{"compound": "ZnHgWO4", "space_group": "Cc", "method": "N12-SX", "remark": "doubtful: it includes the strain energy of another functional's geometry", "Zn₂WO₄–Hg₂WO₄ mixing energy (C2/c endmembers as reference) [meV per atom]": -110.7}